Computed values

HfSSe in P3̄m1, neutral selenium vacancy (V_{Se}), 24-atom host supercell by HSEsol (remark: doubtful) → net spin moment of the cell 0.000 μB
Ba2SrZr2SnO9 in Cmmm, N substituting for O (site 2 of 4), 1 in 18 by r2SCAN+rVV10 → net spin moment of the cell 1 μB, largest spin moment on one atom 0.646 μB